DFT results

r2SCAN+rVV10 predicts that the calcium zinc arsenide CaZn₂As₂ in #164 has a magnetization M of 0.00 μB/atom.
r²SCAN gives Pr₃Mg₂Pd₆ intermetallic in #229 (remark: 4f moments left out) a magnetization M of 0.05 μB/atom.
r2SCAN+rVV10 predicts that LiNbO3-type PbZnO₃ has a magnetization M of 0.00 μB/atom.
r2SCAN+rVV10 gives the neodymium telluride Nd₂Te₅ in #63 (remark: 4f moments left out) a magnetization M of 0.00 μB/atom.
r²SCAN gives the copper scandium selenide CuScSe₂ in #186 a magnetization M of 0.00 μB/atom.
r2SCAN+rVV10 gives Cu3Au-type Pt₃Sn a magnetization M of 0.00 μB/atom.
r²SCAN gives CaRh2Sb in Fm-3m a magnetization M of 0.23 μB/atom.
r²SCAN predicts that CaDyNi₄ intermetallic in #216 (remark: 4f moments left out) has a magnetization M of 0.00 μB/atom.